{"compound": "rutile SnO2", "system": "Re on the Sn site, charge +2, spin 1/2, about D2h symmetry, nucleus: Sn with 6 O at 2.04 to 2.14 Å, 3.22 Å from the atom with the most spin, mean of 2 alike", "method": "r2SCAN on HSE06 geometries", "net spin within the atom's Voronoi cell [electrons]": 0.025}
{"compound": "BH2Br + H2 → BH3 + HBr (gas-phase protonolysis)", "method": "ωB97M-V//ωB97X-D3(BJ)", "remark": "this method missed its lab check on activation energies", "activation enthalpy ΔH‡ at 298 K for the singlet pathway from isolated reactants [kJ/mol]": 91.6}
{"compound": "bare Ag(111)", "system": "ordered monolayer of the amine C18H39N (R-NH2 → RNH2*, R = octadecyl), 3.97 molecules per nm², 2 per cell", "method": "optB88-vdW on rev-vdW-DF2 geometries", "remark": "not checked against measurements; noisy by about 0.05 eV", "work function of the bare surface [eV]": 4.80}
{"compound": "hydroxylated m-HfO2(-111) with 2.3 terminal and 2.3 bridging OH groups per nm²", "system": "band of the rock of CH3 bonded to Si (the higher in wavenumber of 2 such; 3 modes per cell) at the reacting site after the step O-H* + SiMe3(NMe2) → O-SiMe3* + HNMe2, computational cell 1.3 nm² in area", "method": "r2SCAN+rVV10", "remark": "such values missed their lab check in r2SCAN+rVV10; the product may have lower forms", "ω_harm (intensity-weighted mean) [cm^-1]": 846, "harmonic frequency with H replaced by D [cm^-1]": 735}
{"compound": "tantalum mononitride", "space_group": "P-6m2", "system": "Br(i) diffusion, parallel to [001], the direction of highest diffusivity, in Br2 gas at 1 bar, treated as a dilute solid solution with no compound phases, at equilibrium Br replaces one N and pushes it off its site", "method": "RPBE + harmonic transition-state theory on rescaled r2SCAN geometries and vibrations", "remark": "not checked against measurements; the small cell strains the interstitial, raising its energy; the small cell strains the saddle, raising its energy; a lower path may have been missed; reaching this path from the most stable site may cost more", "log10 permeability in atoms/(m·s) at 100 °C": -205.0, "log10 permeability in atoms/(m·s) at 400 °C": -106.2, "log10 permeability in atoms/(m·s) at 800 °C": -60.3}
{"compound": "otherwise H-covered Si(110)", "system": "reaction Ga(CH3)3(g) → Ga(CH3)2* + CH3* (dissociative adsorption) at two top atoms that face each other across a trough (bare Si and bare Si), 1.25 nm² cell", "method": "rev-vdW-DF2//r2SCAN+rVV10", "remark": "not checked against measurements", "precursor-state adsorption energy before reaction (negative = bound) [eV]": -0.42, "energy change on going from the separated reactants to the product [eV]": -2.80}
{"compound": "diffusion of the pair of substitutional Nb and a vacancy on Al sites along the Σ5 (310)[001] symmetric tilt grain boundary in L12 Al3Sc", "method": "DFT (PBEsol)", "remark": "not checked against measurements", "migration energy barrier in the [001] direction [eV]": 1.94, "migration energy barrier in the [1-30] direction [eV]": 3.60, "excess migration barrier over bulk for the easiest direction [eV]": 0.63, "migration barrier in the easiest direction minus the bulk's, plus the segregation energy [eV]": -1.84}
{"compound": "bare Ge(100) in the p(2×2) buckled-dimer reconstruction", "system": "In atom (in CH3In; bonded to C, and to 2 Ge of the surface) of the adsorbed product of the step InMe2* → InMe* + Me* (earlier: InMe3 dissociates at its bond to Me), areal coverage of 0.78 per square nanometer", "method": "r2SCAN ΔSCF on r2SCAN+rVV10 geometries", "remark": "its lab check passed, but had no case like this; its calibration, in a metal, may not carry over; the product may have lower forms", "EB(In 3d5/2) (adsorbate-free surface E_vac = 0, calibrated to one experimental line) [eV]": 449.03}
{"compound": "unmodified aluminum (111)", "system": "ordered monolayer of the phosphonic acid C12H24F3O3P (R-PO(OH)2 → RPO3H* + ½ H2, R = 12,12,12-trifluorododecyl), 4.84 molecules/nm², 1 per cell", "method": "optB88-vdW on rev-vdW-DF2 geometries", "remark": "this kind of calculation missed its lab check; such changes were mostly too negative; noisy by about 0.05 eV; a thicker slab binds a little more weakly", "work function shift ΔΦ on coating [eV]": -0.41}
{"compound": "amorphous In-Ga mixed oxide with a molar In-to-Ga ratio of 1:1", "system": "O atom (bonded to 2 In and 2 Ga at 1.88 to 2.36 Å), no defects, quench #6", "method": "r2SCAN with semicore states", "remark": "such values missed their lab check; a learned potential made the glass", "nuclear quadrupole coupling constant C_Q of ¹⁷O [MHz]": 2.94}
{"compound": "HF attack on an InCl2(H2O)-PH2 cluster representing InP with In–P bond rupture in aqueous medium", "system": "extra explicit waters: 3, etchant: 1 M, path: new group binds to the metal first", "method": "r2SCAN-D4/SMD//B3LYP-D4", "remark": "this method missed its lab check; no saddle was found, so a constrained structure stands in for it; includes the metal's uptake of water; the metal may hold too few waters", "ΔG of TS2 vs. separated reactants (In–F formation, 25 °C) [kJ/mol]": 43.6}
{"compound": "amorphous SiOCN (hydrogen content 11 at.%, cell composition Si40O40N18C10H14)", "system": "reaction Si-O + CH3OH → Si-OCH3 + H-O of one molecule with one Si-O bond, in the activated complex formed at one typical bond 1.6 Å long, with 3 O and 1 C around the attacked silicon and 2 Si around the outgoing oxygen at 120° to the bond", "method": "r2SCAN+rVV10", "remark": "the glass is a bond-switching model; the attacked bond doesn't fully break; a higher saddle may lie on the way", "Bader charge on Si at the site of attack [e]": 3.13, "leaving O Bader charge [e]": -1.53, "net Bader charge on the reacting molecule's O [e]": -1.34, "partial charge (Bader) on the transferred H [e]": 0.66}
{"compound": "SiH3SiH2 on Ru/Si-terminated RuSi(110) (CsCl type) with 12.3 O/nm² precoverage", "system": "slab area 0.97 × 10⁻¹⁴ cm² per cell", "method": "rev-vdW-DF2", "remark": "the surface itself rearranges; the layer rearranges into a lower form than its reference; the search may have missed a lower arrangement of the layer; may include a further rebuilding of the surface", "net Bader charge of the adsorbate [e]": 0.17, "adsorption-induced work function shift Δφ [eV]": -0.29, "wavenumber of the stiffest harmonic adsorbate mode [cm^-1]": 2173}
{"compound": "HCl(ads) → Cl(ads) + H(ads) on Ru(0001) with 6.9 Cl atoms per nm² preadsorbed", "system": "slab area 1.02 × 10⁻¹⁴ cm² per cell", "method": "harmonic transition-state theory on optB88-vdW//rev-vdW-DF2", "remark": "the same calculation in rev-vdW-DF2 missed its lab check on clean surfaces' barriers; any barrier to entering the layer is left out; the saddle is mainly another motion than the bond's breaking", "base-10 logarithm of the reaction probability per incident gas molecule at 300 °C, if not blocked by the layer": -2.4}
{"compound": "reaction of H3O⁺(aq) with the SiO2 model cluster Si(OH)2F-OSi(OH)3 that hydrolyzes the Si–O bond", "system": "1 extra explicit H2O, etchant concentration 1 mol/L, stepwise via adduct", "method": "LC-ωPBE-D3(BJ)/SMD//B3LYP-D4", "remark": "this method missed its lab check; no saddle was found, so a constrained structure stands in for it; in ωB97M-V/SMD it lies below a neighboring minimum, so is no barrier from that side; with so few waters the separated reactants lie too high, so the etchant seems too reactive", "Gibbs free energy change at 25 °C on going from the separated reactants to transition state 4 (breaking of the Si-O bond) [kJ/mol]": 87.6}
{"compound": "the reaction W(CO)6(g) + 18/5 CH3CH(CH3)OH(g) → W(s) + 24/5 CH3C(CH3)O(g) + 12/5 CO2(g)", "method": "optB88-vdW//rev-vdW-DF2", "remark": "this method missed its lab check, putting depositions too far uphill", "E_elec(products) − E_elec(reactants) [eV]": -0.47, "Gibbs free energy of reaction at 200 °C and 1 bar partial pressure of each gas [eV]": -2.57, "Gibbs free energy of reaction at 300 °C and 1 bar partial pressure of each gas [eV]": -2.96, "Gibbs free energy of reaction at 400 °C and 1 bar partial pressure of each gas [eV]": -3.35}